Calculated properties

When CoMnO4 in Pmc21, #26 is calculated with r2SCAN+U+rVV10, the formation energy per atom is -1.28 eV per atom. When K2CdPuS4 in P2/m is calculated with r2SCAN+rVV10, the formation energy per atom is -1.47 eV per atom. When Na3Ag3CuCl8 in C2/m, #12 is calculated with r2SCAN, the formation energy per atom is -1.23 eV per atom. We ran r2SCAN+rVV10 on ThSe2I2 in C2/m and found that its formation energy per atom is -1.33 eV per atom. We ran r2SCAN+rVV10 on Cs3Tl3CdBr8 in R-3m, #166 and found that its formation energy per atom is -1.36 eV per atom. We ran r2SCAN on V5CrGa2 in I4/mmm, #139 and found that its formation energy per atom is -0.17 eV per atom. We ran r2SCAN+rVV10 on Tl3CmCl6 in P21/c and found that its formation energy per atom is -1.76 eV per atom. When C12H11BrN2O in P-1, #2 is calculated with r2SCAN+rVV10, the formation energy per atom is -0.10 eV per atom. We ran r2SCAN+rVV10 on Ba6SbP2Cl3 in C2/m, #12 and found that its formation energy per atom is -1.96 eV per atom. When CaZn2Si2 in I4/mmm, #139 is calculated with r2SCAN, the formation energy per atom is -0.34 eV per atom. When Gd3Ni6Al2 in Im-3m, #229 is calculated with r2SCAN, the formation energy per atom is -0.48 eV per atom. When Ti3Fe4Si4 in Immm is calculated with r2SCAN, the formation energy per atom is -0.51 eV per atom.